Formula, System, Method, Remark, Result
α-cristobalite SiO2(101) with 4.9 single silanols per nm², "C atom (in C8H21HfO4; bonded to 3 H and C; C-C 1.51 Å; one of 2 alike) of reacted Hf(OEt)4 (turned into C8H21HfO4 (with H from the slab, on O)), coverage 0.61 per nm²", r2SCAN on r2SCAN+rVV10 geometries, other products may be lower, "C Bader charge (ground state) 0.04 e; Bader atomic charge q(C) in the core-hole final state, hole charge counted -1.12 e; number of electrons gained by the adsorbate on core-hole formation from Bader analysis, which overestimates the charge transfer 0.06; initial-state C 1s CLS range over like atoms (max − min) 0.08 eV"
bare (0001)-oriented ruthenium surface, "C atom (in C5H7CuO2; bonded to H and 2 C, and to Ru of the surface) of the adsorbed product of the step Cu(acac)2 → Cu(acac)* + acac*, at a coverage of 0.99/nm²", r2SCAN on r2SCAN+rVV10 geometries, the product may have lower forms, "C Bader charge (ground state) -0.15 e; Bader atomic charge q(C) in the core-hole final state, hole charge counted -1.22 e; number of electrons gained by the adsorbate on core-hole formation from Bader analysis, which overestimates the charge transfer 0.80"
bare (110)-oriented molybdenum surface, "C atom (in C5O5W; bonded to O and W, and to 3 Mo of the surface; one of 3 alike) of the adsorbed product of the step W(CO)6 → W(CO)5* + CO*, at a coverage of 0.89/nm²", r2SCAN on r2SCAN+rVV10 geometries, the product may have lower forms, "C Bader charge (ground state) -0.03 e; Bader atomic charge q(C) in the core-hole final state, hole charge counted -0.61 e; number of electrons gained by the adsorbate on core-hole formation from Bader analysis, which overestimates the charge transfer 1.06; initial-state C 1s CLS range over like atoms (max − min) 0.24 eV"